Relaxed structures from a DFT study of B on Ga's site next to O on As's site in GaAs (F-43m)

They can include metastable forms, forms that only their symmetry keeps from distorting, and reference structures, such as a clean host or a free molecule. Many lattices were held, and may come from another functional. Learned potentials proposed many of the starting structures, and made any amorphous part.

A supercell with the defect (31 As, 1 B, 31 Ga and 1 O atoms, charge -1), relaxed in r2SCAN:
64
Lattice="0 0 -11.3358 11.3362 0 0 0 -11.3362 0" pbc="T T T"
Ga 5.74 -11.307 -11.318
Ga 5.655 -5.747 -11.317
Ga 8.437 -2.905 -11.265
As 1.317 -10.141 -10.105
As 1.464 -4.1 -10.07
As 4.18 -7.154 -9.954
As 7.13 -9.889 -9.899
As 9.965 -7.072 -9.935
As 7.023 -4.313 -9.857
As 4.34 -1.376 -9.865
As 9.868 -1.438 -9.929
Ga 0.018 -8.577 -8.578
Ga 2.808 -5.607 -8.562
Ga 2.8 -11.324 -8.535
Ga 5.647 -8.496 -8.509
Ga 8.531 -5.683 -8.487
Ga 0.026 -2.792 -8.533
Ga 8.503 -0.001 -8.471
Ga 5.655 -2.854 -8.423
As 4.208 -9.901 -7.099
As 9.954 -9.93 -7.076
As 1.4 -7.055 -7.115
As 7.076 -7.081 -7.089
As 9.965 -4.234 -7.098
As 1.417 -1.391 -7.06
As 4.18 -4.216 -7.015
As 7.068 -1.41 -7.029
Ga 8.529 -8.479 -5.691
Ga 5.647 -5.661 -5.673
Ga 8.556 -2.818 -5.66
Ga 0.075 -11.256 -5.586
Ga 5.61 -11.298 -5.636
Ga 2.751 -8.534 -5.636
Ga 0.018 -5.591 -5.594
Ga 2.768 -2.769 -5.525
As 7.075 -9.884 -4.287
As 4.208 -7.072 -4.268
As 7.13 -4.271 -4.28
As 9.954 -7.094 -4.241
As 9.94 -1.375 -4.234
As 1.605 -10.069 -4.1
As 4.234 -1.337 -4.093
As 1.316 -4.065 -4.029
Ga 8.477 -11.303 -2.867
Ga 0.074 -8.584 -2.914
Ga 5.609 -8.537 -2.871
Ga 5.74 -2.851 -2.863
Ga 8.502 -5.7 -2.834
Ga 2.801 -5.635 -2.846
Ga 11.263 -2.436 -2.418
B 3.403 -0.536 -2.298
As 4.233 -10.078 -1.496
As 9.939 -9.936 -1.459
As 4.341 -4.305 -1.458
O 2.751 -1.338 -1.497
As 1.417 -7.11 -1.443
As 7.066 -7.141 -1.425
As 9.868 -4.242 -1.396
As 7.12 -1.432 -1.402
Ga 11.264 -0.416 -0.399
Ga 2.768 -8.645 -0.064
Ga 3.094 -2.715 -0.119
Ga 8.555 -8.509 -0.017
Ga 0.026 -5.637 -0.041

A supercell with the defect (31 As, 1 B, 31 Ga and 1 O atoms, charge -1), relaxed in HSE06:
64
Lattice="0 0 -11.3358 11.3362 0 0 0 -11.3362 0" pbc="T T T"
Ga 5.74 -11.306 -11.319
Ga 5.655 -5.746 -11.317
Ga 8.439 -2.905 -11.265
As 1.311 -10.144 -10.106
As 1.469 -4.098 -10.071
As 4.18 -7.155 -9.954
As 7.13 -9.889 -9.898
As 9.965 -7.071 -9.935
As 7.023 -4.312 -9.858
As 4.339 -1.376 -9.867
As 9.868 -1.438 -9.926
Ga 0.019 -8.579 -8.58
Ga 2.808 -5.61 -8.56
Ga 2.799 -11.325 -8.537
Ga 5.648 -8.497 -8.506
Ga 8.533 -5.681 -8.487
Ga 0.029 -2.792 -8.535
Ga 8.503 -0.001 -8.467
Ga 5.654 -2.854 -8.423
As 4.206 -9.901 -7.099
As 9.956 -9.93 -7.074
As 1.398 -7.056 -7.114
As 7.076 -7.078 -7.09
As 9.966 -4.233 -7.099
As 1.417 -1.391 -7.059
As 4.179 -4.216 -7.014
As 7.066 -1.411 -7.028
Ga 8.532 -8.477 -5.692
Ga 5.647 -5.663 -5.671
Ga 8.557 -2.819 -5.661
Ga 0.08 -11.255 -5.582
Ga 5.61 -11.297 -5.635
Ga 2.748 -8.537 -5.633
Ga 0.019 -5.591 -5.592
Ga 2.767 -2.772 -5.522
As 7.076 -9.882 -4.289
As 4.206 -7.072 -4.268
As 7.13 -4.271 -4.28
As 9.956 -7.095 -4.24
As 9.94 -1.374 -4.234
As 1.617 -10.078 -4.091
As 4.232 -1.333 -4.091
As 1.311 -4.063 -4.026
Ga 8.477 -11.302 -2.868
Ga 0.079 -8.588 -2.915
Ga 5.608 -8.539 -2.873
Ga 5.739 -2.85 -2.864
Ga 8.502 -5.702 -2.832
Ga 2.799 -5.633 -2.845
Ga 11.258 -2.433 -2.413
B 3.403 -0.535 -2.303
As 4.23 -10.083 -1.5
As 9.939 -9.934 -1.46
As 4.339 -4.303 -1.459
O 2.746 -1.338 -1.509
As 1.417 -7.111 -1.442
As 7.064 -7.142 -1.424
As 9.869 -4.244 -1.395
As 7.121 -1.431 -1.403
Ga 11.258 -0.42 -0.401
Ga 2.767 -8.648 -0.061
Ga 3.09 -2.706 -0.129
Ga 8.556 -8.508 -0.015
Ga 0.029 -5.636 -0.039

A supercell with the defect (31 As, 1 B, 31 Ga and 1 O atoms, charge -1), relaxed in PBEsol:
64
Lattice="0 0 -11.3358 11.3362 0 0 0 -11.3362 0" pbc="T T T"
Ga 5.736 -11.301 -11.329
Ga 5.646 -5.742 -11.317
Ga 8.434 -2.906 -11.263
As 1.307 -10.144 -10.11
As 1.464 -4.093 -10.077
As 4.175 -7.154 -9.953
As 7.133 -9.89 -9.898
As 9.972 -7.071 -9.93
As 7.017 -4.314 -9.856
As 4.335 -1.37 -9.876
As 9.866 -1.436 -9.928
Ga 0.018 -8.585 -8.572
Ga 2.803 -5.609 -8.561
Ga 2.799 -11.319 -8.541
Ga 5.652 -8.492 -8.51
Ga 8.534 -5.681 -8.488
Ga 0.028 -2.792 -8.536
Ga 8.503 -0.002 -8.462
Ga 5.646 -2.853 -8.427
As 4.211 -9.901 -7.102
As 9.966 -9.942 -7.06
As 1.402 -7.066 -7.105
As 7.085 -7.084 -7.087
As 9.973 -4.239 -7.099
As 1.421 -1.392 -7.063
As 4.175 -4.218 -7.015
As 7.063 -1.414 -7.029
Ga 8.537 -8.484 -5.687
Ga 5.652 -5.661 -5.677
Ga 8.559 -2.823 -5.665
Ga 0.097 -11.267 -5.567
Ga 5.609 -11.299 -5.636
Ga 2.764 -8.548 -5.622
Ga 0.018 -5.599 -5.586
Ga 2.769 -2.772 -5.523
As 7.078 -9.886 -4.286
As 4.211 -7.068 -4.269
As 7.132 -4.271 -4.281
As 9.966 -7.11 -4.229
As 9.947 -1.384 -4.231
As 1.655 -10.11 -4.059
As 4.219 -1.324 -4.093
As 1.306 -4.06 -4.026
Ga 8.486 -11.304 -2.866
Ga 0.095 -8.602 -2.903
Ga 5.609 -8.536 -2.872
Ga 2.799 -5.629 -2.851
Ga 5.735 -2.84 -2.87
Ga 8.502 -5.708 -2.832
Ga 11.273 -2.442 -2.411
B 3.346 -0.506 -2.327
As 4.22 -10.078 -1.509
As 4.335 -4.293 -1.464
O 2.686 -1.316 -1.519
As 9.947 -9.938 -1.45
As 1.421 -7.107 -1.443
As 7.061 -7.14 -1.422
As 9.865 -4.242 -1.398
As 7.122 -1.429 -1.405
Ga 11.275 -0.422 -0.393
Ga 2.769 -8.646 -0.062
Ga 3.072 -2.69 -0.144
Ga 8.558 -8.503 -0.011
Ga 0.028 -5.634 -0.041

A supercell with the defect (31 As, 1 B, 31 Ga and 1 O atoms, charge -1), relaxed in RPBE:
64
Lattice="0 0 -11.3358 11.3362 0 0 0 -11.3362 0" pbc="T T T"
Ga 5.64 -5.74 -11.317
Ga 8.436 -2.91 -11.26
As 1.297 -10.161 -10.125
As 1.465 -4.089 -10.081
As 4.168 -7.157 -9.953
As 7.135 -9.89 -9.895
As 9.979 -7.073 -9.925
As 7.016 -4.317 -9.853
As 4.331 -1.365 -9.885
As 9.87 -1.432 -9.93
Ga 0.028 -8.596 -8.575
Ga 2.798 -5.611 -8.559
Ga 2.794 -11.316 -8.546
Ga 5.651 -8.488 -8.511
Ga 8.538 -5.682 -8.486
Ga 0.028 -2.791 -8.536
Ga 8.508 -0.004 -8.455
Ga 5.639 -2.854 -8.429
As 4.208 -9.899 -7.106
As 9.982 -9.948 -7.051
As 1.403 -7.077 -7.094
As 7.087 -7.084 -7.086
As 9.98 -4.243 -7.097
As 1.427 -1.396 -7.063
As 4.167 -4.218 -7.013
As 7.064 -1.418 -7.027
Ga 8.546 -8.482 -5.689
Ga 5.651 -5.66 -5.681
Ga 8.566 -2.827 -5.663
Ga 0.112 -11.277 -5.551
Ga 5.608 -11.297 -5.642
Ga 2.763 -8.565 -5.604
Ga 0.028 -5.596 -5.575
Ga 2.769 -2.772 -5.516
As 7.08 -9.882 -4.29
As 4.208 -7.064 -4.27
As 7.133 -4.274 -4.281
As 9.98 -7.119 -4.224
As 9.956 -1.393 -4.223
As 4.214 -1.314 -4.095
As 1.685 -10.15 -4.019
As 1.296 -4.046 -4.01
Ga 8.489 -11.3 -2.869
Ga 0.11 -8.618 -2.893
Ga 5.609 -8.53 -2.873
Ga 2.794 -5.624 -2.854
Ga 5.737 -2.83 -2.875
Ga 8.506 -5.715 -2.831
Ga 11.291 -2.423 -2.381
B 3.288 -0.465 -2.368
O 2.605 -1.275 -1.56
As 4.215 -10.075 -1.519
As 4.331 -4.285 -1.469
As 9.956 -9.946 -1.441
As 1.426 -7.107 -1.439
As 7.063 -7.142 -1.417
As 9.869 -4.241 -1.402
As 7.129 -1.428 -1.406
Ga 11.292 -0.452 -0.412
Ga 3.053 -2.675 -0.159
Ga 2.769 -8.654 -0.063
Ga 5.737 -11.296 -0.002
Ga 8.565 -8.505 -0.007
Ga 0.027 -5.634 -0.042
